First-principles data

According to DFT-PBEsol, isolated Co_ad on Cu(110) (biaxial tension, ε = 3%) (remark: the same calculation in r2SCAN+rVV10 missed its lab check on metal adatoms; the adatom is metastable, as it's lower once it enters or rearranges the surface) has an E_ads (vs. isolated atom, negative = bound) of -4.149 eV.
At the DFT-PBEsol level, a single Zn adatom on Al(111) (remark: the same calculation in r2SCAN+rVV10 missed its lab check on metal adatoms) shows an E_ads (vs. isolated atom, negative = bound) of -0.962 eV.
At the RPBE level, a Zr adatom on Mo(100) (remark: the same calculation in r2SCAN+rVV10 missed its lab check on metal adatoms) shows an E_ads (vs. isolated atom, negative = bound) of -6.240 eV.